Calculated properties

| Crystal | Space group | Case | Theory | Result | expt. |
|---|---|---|---|---|---|
| Ag<sub>2</sub>CaGe<sub>2</sub> | I4/mmm | +4.5% (001) biaxial strain, out-of-plane dimension fixed | SCAN | DOS near E<sub>F</sub> (about ±0.2 eV) 0.311 states/eV per atom | - |
| Co<sub>2</sub>S | Cmcm | - | DFT-LDA | DOS near E<sub>F</sub> (about ±0.2 eV) 1.022 states/eV per atom | - |
| Ti<sub>2</sub>ZrSi<sub>2</sub> | P4/mbm | -3% [001] uniaxial strain | r2SCAN meta-GGA | DOS near E<sub>F</sub> (about ±0.2 eV) 0.724 states/eV per atom; strain energy per atom 7.365 meV atom⁻¹; applied uniaxial stress (σ > 0 for tension) -5.011 GPa | - |
| Al<sub>5</sub>PdY | P4/mmm | - | r2SCAN meta-GGA | DOS near E<sub>F</sub> (about ±0.2 eV) 0.288 states/eV per atom | - |
| NiPd<sub>2</sub>PtGe<sub>4</sub> | Pm | +4.5% [001] uniaxial strain | GGA-PBEsol | DOS near E<sub>F</sub> (about ±0.2 eV) 0.328 states/eV per atom; strain energy per atom 10.73 meV atom⁻¹; applied uniaxial stress (σ > 0 for tension) 4.969 GPa | - |
| FeV | Imma | - | BLYP | DOS near E<sub>F</sub> (about ±0.2 eV) 1.044 states/eV per atom; average v<sub>F</sub> 2.790 10⁵ m/s; spin polarisation near the Fermi level 33.07 %; highest spin moment of any atom 1.654 μB | FeV (Pm-3m): ordered moment = 0.9 μB (for Fe, ordered alloy, sublattice average, slight atomic disorder, neutron diffraction) |
| Mg2Ag3Cd3 | P-6m2 | -0.8% uniaxial strain along [1-100] | DFT-LDA | DOS near E<sub>F</sub> (about ±0.2 eV) 0.300 states/eV per atom | - |
| A15 PtCr<sub>3</sub> | - | biaxially strained by +0.75% in the (111) plane | r2SCAN-L | DOS near E<sub>F</sub> (about ±0.2 eV) 1.511 states/eV per atom; strain energy per atom 0.872 meV atom⁻¹; average in-plane stress (tensile positive) 1.602 GPa | - |
| ZrSi2-type HfGe<sub>2</sub> | - | uniaxially strained by +2% along [001], zero transverse strain | r2SCAN meta-GGA | DOS near E<sub>F</sub> (about ±0.2 eV) 0.278 states/eV per atom; strain energy per atom 5.056 meV atom⁻¹; applied uniaxial stress (σ > 0 for tension) 4.549 GPa | - |
| ordered Mg<sub>0.25</sub>Zn<sub>0.75</sub>Pt | I4/mmm | - | revTPSS | DOS near E<sub>F</sub> (about ±0.2 eV) 0.225 states/eV per atom | - |
| Mg2Sc2Pt3 | R-3m | -1.5% biaxial strain in the (0001) plane | SCAN+rVV10 | DOS near E<sub>F</sub> (about ±0.2 eV) 0.506 states/eV per atom; strain energy per atom 6.167 meV atom⁻¹; average in-plane stress (tensile positive) -3.525 GPa | - |
| IrTiGe | P-6m2 | - | r2SCAN meta-GGA | DOS near E<sub>F</sub> (about ±0.2 eV) 0.655 states/eV per atom; average v<sub>F</sub> 4.318 10⁵ m/s; G<sub>H</sub> 81.71 GPa; VRH-averaged elastic modulus E 216.9 GPa; relative total energy (Pnma phase taken as zero) 30.02 meV atom⁻¹; Voigt-Reuss-Hill Poisson ratio ν<sub>VRH</sub> 0.327 | - |
| Ti2SiPTe2 | P-4m2 | - | HSE06+D3(BJ) | DOS near E<sub>F</sub> (about ±0.2 eV) 0.243 states/eV per atom; G<sub>H</sub> 58.54 GPa; VRH-averaged elastic modulus E 140.4 GPa; second-order elastic constant C<sub>11</sub> 219.5 GPa; second-order elastic constant C<sub>12</sub> 55.14 GPa; second-order elastic constant C<sub>13</sub> 40.69 GPa | - |
| PbCd<sub>3</sub>Te<sub>4</sub> | Pm-3m | using the Hg<sub>3</sub>PbTe<sub>4</sub> cell parameters | optB88-vdW | DOS near E<sub>F</sub> (about ±0.2 eV) 0.303 states/eV per atom | - |
| Mo<sub>2</sub>As<sub>3</sub> | C2/m | biaxially strained by +0.8% in the (001) plane | r2SCAN meta-GGA | DOS near E<sub>F</sub> (about ±0.2 eV) 0.383 states/eV per atom; strain energy per atom 1.716 meV atom⁻¹; average in-plane stress (tensile positive) 1.885 GPa | - |
| Cr2FeGaN | P4/mmm | - | PBEsol+SOC | DOS near E<sub>F</sub> (about ±0.2 eV) 0.826 states/eV per atom; highest spin moment of any atom 1.257 μB; maximum absolute local orbital moment 0.061 μB | - |